Calculated properties

r2SCAN run on La(HCO2)3 [R3m] finished: magnitude of e²qQ/h at the H site = 0.166 MHz, highest ν_NQR(H) = 0.127 MHz, main component Vzz of the EFG tensor at C = 4.43 ×10²¹ V/m², EFG asymmetry parameter η at the C site = 0.59